zircon-type hafnium silicate, nearest-neighbor Hᵢ–La_Hf pair, charge -1, spin 1/2, about C1 symmetry, nucleus: Hf with 8 O at 2.10 to 2.40 Å, 4.07 Å from the atom with the most spin / DD-PBE0 on HSE06 geometries (remark: this charge is never the stable one) / integrated spin magnetization in the atom's Voronoi volume: 0.010 electrons